{"formula": "Ba2SiSe2S2", "sg": "P21/m", "xc": "r²SCAN+rVV10", "bulk modulus K [GPa]": 35}
{"formula": "Tl₂MnF₅·H₂O", "sg": "Cmcm", "xc": "r²SCAN+U+rVV10", "bulk modulus K [GPa]": 35}